According to DFT-r2SCAN, LiGdCu2Sb2 in P-3m1 has a density ρ of 7.49 g/cm^3, a signed distance to the hull of all other phases (positive above) of 14 meV per atom, an atomization energy per atom of 3.70 eV atom⁻¹ and a Fermi-level density of states of 0.07 per eV per atom.
At the DFT-r2SCAN level, Cs2MnSe2 in Ibam shows a density ρ of 4.32 g/cm^3, a signed distance to the hull of all other phases (positive above) of -39 meV per atom and an atomization energy per atom of 3.24 eV atom⁻¹.
At the r2SCAN+rVV10 level, NaCuPdBr6 in R3 shows an E_f of -0.65 eV atom⁻¹.
At the DFT-r2SCAN level, NiSbSe in P213 shows a density ρ of 7.59 g/cm^3, a signed distance to the hull of all other phases (positive above) of -15 meV per atom, an atomization energy per atom of 3.55 eV atom⁻¹ and a Fermi-level density of states of 0.46 per eV per atom.
At the DFT-r2SCAN level, Cu2HfGa in Fm-3m shows a volume of 14.5 Å^3/atom.
According to DFT-PBE, lutetium tantalate in Cmcm has an E_f of -3.09 eV atom⁻¹.
At the r2SCAN+D4 level, BiAl2I7 in P21/m shows a density ρ of 4.47 g/cm^3 and a signed distance to the hull of all other phases (positive above) of 63 meV per atom.
According to DFT-HSE06, HgS2O7 in P21 has a calculated smallest direct gap of 4.67 eV.
According to DFT-PBEsol, Cs2TlSb3 in P63/mmc has a volume of 36.9 Å^3/atom.
According to DFT-r2SCAN, RbMoAs in P63/m has a compression modulus of 18 GPa.
According to DFT-PBE, Y3NiAl3Ge2 in P-62m has a compression modulus of 87 GPa.
According to DFT-HSE06, Zn2SiTe4 in I-4 has a calculated smallest direct gap of 1.78 eV.